Calculated properties

| Compound | Space group | Case | Functional | Remark | Result |
|---|---|---|---|---|---|
| rhombohedral BaLa2Ir | R-3m | biaxial ε∥ = -0.5%, (0001) plane | TM | - | density of states within about 0.2 eV of the Fermi level 0.954 states/eV per atom; energy relative to the unstrained cell 0.429 meV/atom; mean in-plane stress, positive in tension -0.299 GPa |
| tetragonal germanium ditelluride | I4/mcm | - | DFT-PBEsol | - | density of states within about 0.2 eV of the Fermi level 0.298 states/eV per atom |
| trigonal SrRu2Se6 | P-31m | - | LAK | - | density of states within about 0.2 eV of the Fermi level 0.252 states/eV per atom |
| Nb3Rh | Cmcm | - | DFT-r2SCAN | - | density of states within about 0.2 eV of the Fermi level 0.651 states/eV per atom; shear modulus (Hill average) 73.19 GPa; Young's modulus (Hill average) 196.3 GPa; Poisson's ratio (Hill average) 0.341; longitudinal speed of sound in a polycrystal 5.665 km/s; transverse speed of sound in a polycrystal 2.783 km/s |
| tetragonal LaCoGeN | P4/nmm | - | DFT-PBEsol | - | density of states within about 0.2 eV of the Fermi level 0.514 states/eV per atom |
| Hf3Ga2 | P4/mbm | - | vdW-DF3-opt2 | - | density of states within about 0.2 eV of the Fermi level 1.055 states/eV per atom |
| tetragonal SrCoCuGe2 | I-4m2 | - | vdW-DF-cx | - | density of states within about 0.2 eV of the Fermi level 0.743 states/eV per atom; spin polarisation near the Fermi level -17.43 %; largest spin moment on one atom 0.584 μB |
| hexagonal Ta2Nb2VN5 | P-6m2 | biaxial ε∥ = -3%, (0001) plane | DFT-r2SCAN | - | density of states within about 0.2 eV of the Fermi level 0.045 states/eV per atom; energy relative to the unstrained cell 49.86 meV/atom; mean in-plane stress, positive in tension -26.52 GPa |
| orthorhombic V4Pd | Fmmm | at 8 gigapascals | DFT-HSE06 | - | density of states within about 0.2 eV of the Fermi level 0.715 states/eV per atom |
| trigonal Cr4Zn2CN | P-3m1 | - | DFT-PBEsol | - | density of states within about 0.2 eV of the Fermi level 0.797 states/eV per atom; shear modulus (Hill average) 119.7 GPa; Young's modulus (Hill average) 297.4 GPa; elastic constant C11 350.3 GPa; elastic constant C12 71.36 GPa; elastic constant C13 141.7 GPa |
| monoclinic RhZn2Ga | P21/m | biaxial ε∥ = +1%, (001) plane | HLE17 | - | density of states within about 0.2 eV of the Fermi level 0.360 states/eV per atom |
| NaLa2Se3 | P-3m1 | - | DFT-r2SCAN | - | density of states within about 0.2 eV of the Fermi level 0.315 states/eV per atom |
| cubic double perovskite strontium chromium rhenium oxide | - | - | DFT-PBEsol | doubtful | density of states within about 0.2 eV of the Fermi level 0.229 states/eV per atom; spin polarisation near the Fermi level -99.43 %; largest spin moment on one atom 2.125 μB |
| CoNi3Se4 | P-43m | - | DFT-PBEsol | - | density of states within about 0.2 eV of the Fermi level 0.763 states/eV per atom; spin polarisation near the Fermi level 31.34 %; shear modulus (Hill average) 20.55 GPa; Young's modulus (Hill average) 54.21 GPa; elastic constant C11 83.91 GPa; elastic constant C12 32.84 GPa |
| tetragonal MnFe5Ga4 | P4/mmm | - | DFT-PBEsol | - | density of states within about 0.2 eV of the Fermi level 1.164 states/eV per atom; spin polarisation near the Fermi level -20.58 %; largest spin moment on one atom 2.038 μB; magnetocrystalline anisotropy (positive for an easy axis) -0.027 meV/atom; magnetocrystalline anisotropy per volume (positive for an easy axis) -0.384 MJ/m³; orbital moment of the most magnetic element 0.009 μB |
| tetragonal Sc5Co4Sb | P4/mmm | - | mBEEF | - | density of states within about 0.2 eV of the Fermi level 0.446 states/eV per atom; spin polarisation near the Fermi level 9.94 %; largest spin moment on one atom 1.120 μB |